formula  space group  method  result
Ga2InAs2P  Cm, monoclinic  HSE06  mean atomic volume 24 Å3/atom
RuNi2Mo  P4/mmm, tetragonal  BEEF-vdW  minimum optical phonon frequency ω_min at the Γ point (imaginary modes negative) 119.7 1/cm